Computed values

formula	space group	system	functional	remark	result
TiZrSnS$_{2}$Se$_{4}$	#8	-	r²SCAN+D3(BJ)	-	calculated E$_{gap}$ 0.35 eV
ZnHgS$_{2}$	#31	(001) biaxial strain, ε = -0.75%	r²SCAN	-	cell volume per atom 23.5 Å³/atom
TaMoIrPt	Pmmm	-	MS-PBEl	-	cell volume per atom 15.2 Å³/atom
Ni3Si	Pm-3m	-	r²SCAN	doubtful	dimensionless electron–phonon coupling λ$_{el}$-ph 0.124; mean free path of electrons at room temperature 9.321 nm
CaRhNiSi$_{2}$	#119	uniaxial strain ∥ [110]: +2.4%, transverse dimensions constant	PBEsol	without LO-TO splitting	highest phonon wavenumber at q = 0 (without LO–TO splitting) 372 1/cm
ZrNb$_{2}$Si$_{2}$C$_{5}$	#160	-	r²SCAN+SOC	-	density of states within about 0.2 eV of the Fermi energy 0.357 states/eV per atom
Au$_{2}$MgSiSe$_{2}$Te$_{2}$	#5	-	PBEsol	-	m$_{h}$* (harmonic average over directions) 0.596 m_0; arithmetic mean of the Voigt and Reuss shear moduli 11.10 GPa; modulus of elasticity (Hill average) 29.17 GPa; ν$_{VRH}$ 0.314; longitudinal sound velocity v$_{l}$ (polycrystalline) 2.450 km s⁻¹
ZnSbTe	#31	-	PET-OMat-S (machine-learned potential)	-	arithmetic mean of the Voigt and Reuss shear moduli 12.67 GPa; modulus of elasticity (Hill average) 34.49 GPa; ν$_{VRH}$ 0.361; longitudinal sound velocity v$_{l}$ (polycrystalline) 3.026 km s⁻¹; transverse acoustic velocity v$_{T}$ in polycrystalline form 1.411 km s⁻¹; Debye temperature from elastic constants 157.0 K
Cd$_{3}$SnSe$_{4}$	#121	keeping the Cd$_{3}$ZnSe$_{4}$ lattice	WC	-	calculated E$_{gap}$ 0.67 eV
SrP$_{4}$	#14	-	r²SCAN	-	electron effective mass 0.95 m_0
CsRbNa2Cd2O4	Cm	-	PBEsol	-	cell volume per atom 18.8 Å³/atom
Y2CF2	P-3m1	-	PBEsol	doubtful	static relative permittivity 28.4